{"formula": "Pca2₁ HfO2 with 3.12% Be on cation sites, compensated by vacancies on 1.56% of O sites", "case": "(111) film, -2% biaxial strain, Hf31BeO63 SQS cell, single domain, axis 1 = long axis, axis 3 ∥ P (fluorite reference)", "xc": "DFT-r2SCAN", "remark": "not checked against measurements", "d33,eff of a clamped film along the film normal [pm/V]": -2.58}
{"formula": "reaction Al(hfac)(CH3)* → Al(hfac)* + CH3* on Al/Cu-terminated η2-CuAl(001) (axes b < c < a)", "case": "hfac: hexafluoroacetylacetonate", "xc": "harmonic transition-state theory on r2SCAN+rVV10//rev-vdW-DF2", "remark": "the same calculation in rev-vdW-DF2 missed its lab check on barriers", "log10 k_fwd (s⁻¹) at 200 °C": -1.8, "log10 k_fwd (s⁻¹) at 300 °C": 0.7, "log10 k_fwd (s⁻¹) at 400 °C": 2.5, "log10 of the reverse reaction rate per site in s⁻¹ at unit coverages and 300 °C": 7.7}